First-principles data

Crystal, Symmetry, Theory, Mass density [g/cm3], Formation energy ΔEcp relative to the most competing phases [meV per atom], Cohesive energy (E_coh) [eV atom⁻¹], Electronic density of states at the Fermi level N(EF) [per eV per atom]
Pt₅Si₃, "Pbam, no. 55", r2SCAN meta-GGA, 14.55, 202, 5.85, 0.25